First-principles data

Task: estimate the PET-OMat-S (machine-learned potential) result for a neutral As-on-Sb antisite in GaAlAsSb in P3m1 (36-atom cell, from the pure elements).
Answer: formation energy -0.7 eV

Task: estimate the r2SCAN meta-GGA result for a neutral vacancy on the Zn sublattice (site 2 of 4) in trigonal CdMgS6Zn4 in P3m1, No. 156 (pure-element reservoirs, 36-atom supercell).
Answer: formation energy 4.7 eV

Q: What does r2SCAN meta-GGA give for a neutral Ag-on-Pt antisite defect in hexagonal Ag3LaPt2 in P6/mmm, No. 191 (pure-element reservoirs, 36-atom supercell)?
A: The formation energy is 0.6 eV.

Q: What does r2SCAN+rVV10 give for a neutral Rh vacancy in Rh4NiZnIn2 in P4/mmm (32-atom cell, from the pure elements)?
A: The formation energy is 1.0 eV.

Task: estimate the r2SCAN meta-GGA result for a neutral vacancy on the Ge sublattice (next to 1 S, 3 Se and 2 Te) in monoclinic ordered GeS0.4Se0.4Te0.2 in Cm, No. 8 (pure-element reservoirs, 30-atom supercell) (remark: doubtful: it includes the strain energy of another functional's geometry).
Answer: formation energy 0.0 eV

Q: What does HSE06 hybrid DFT give for a neutral vacancy on the Ca sublattice (14-fold site) in triclinic Ca3Pd2Sn3 in P-1, No. 2 (pure-element reservoirs, 32-atom supercell) (remark: doubtful: it includes the strain energy of another functional's geometry)?
A: The formation energy is 2.2 eV.

Task: estimate the DFT-LDA result for a neutral Na-on-In antisite defect in monoclinic BiInNa2Se4 in P2/m, No. 10 (pure-element reservoirs, 32-atom supercell) (remark: doubtful: it includes the strain energy of another functional's geometry).
Answer: formation energy 0.9 eV

Q: What does r2SCAN+SOC give for a neutral W vacancy in WMo5N6 in R32 (48-atom cell, from the pure elements)?
A: The formation energy is -1.6 eV.

Task: estimate the r2SCAN meta-GGA result for a neutral vacancy on the Pd sublattice (site 3 of 5) in tetragonal AuPd14Zr in P4/mmm, No. 123 (pure-element reservoirs, 32-atom supercell).
Answer: formation energy 1.5 eV

Q: What does HSE06 hybrid DFT give for a neutral vacancy on the Cd sublattice (site 3 of 5) in monoclinic Cd5PbS6 in Pm, No. 6 (pure-element reservoirs, 24-atom supercell) (remark: doubtful: it includes the strain energy of another functional's geometry)?
A: The formation energy is 3.8 eV.

Q: What does r2SCAN meta-GGA give for a neutral Ga-on-Au antisite defect in tetragonal Au2BaGa2 in I4/mmm, No. 139 (pure-element reservoirs, 25-atom supercell)?
A: The formation energy is 0.1 eV.

Q: What does r2SCAN+D3(BJ) give for a neutral vacancy on the In sublattice (site 1 of 4) in orthorhombic ordered InSe0.5S0.5 in Imm2, No. 44 (pure-element reservoirs, 32-atom supercell)?
A: The formation energy is 3.0 eV.

Q: What does HSE06 hybrid DFT give for a neutral Al-on-Hf antisite defect (site 1 of 2) in hexagonal AlC2Hf4Te in P-6m2, No. 187 (pure-element reservoirs, 32-atom supercell) (remark: doubtful: it includes the strain energy of another functional's geometry)?
A: The formation energy is 2.6 eV.

Task: estimate the DFT (PBEsol) result for a neutral vacancy on the Hf sublattice (site 1 of 3) in tetragonal Hf5Ru4Zn in P4/mmm, No. 123 (pure-element reservoirs, 40-atom supercell).
Answer: formation energy 4.4 eV

Q: What does r2SCAN meta-GGA give for a neutral Co vacancy (site 4 of 4) in Hf3Co8Cu in R3m (36-atom cell, from the pure elements) (remark: doubtful)?
A: The formation energy is 1.6 eV.

Task: estimate the r2SCAN+rVV10 result for a neutral vacancy on the Bi sublattice in tetragonal BiCu2Sc2 in P4/mbm, No. 127 (pure-element reservoirs, 30-atom supercell).
Answer: formation energy 2.8 eV